| formula | space group | theory | result |
|---|---|---|---|
| CrB-type manganese monoboride | - | r2SCAN+rVV10 | electronic DOS in a window of about ±0.2 eV centered on the Fermi energy 0.311 states/eV per atom; Fermi-surface average of vF 3.380 10⁵ m/s; spin polarization P close to the Fermi level 9.87 %; largest atomic spin magnetic moment 2.214 μ_B |
| lithium aluminate (LiAlO2) | #160 | evGW@r2SCAN | calculated band gap 5.5 eV |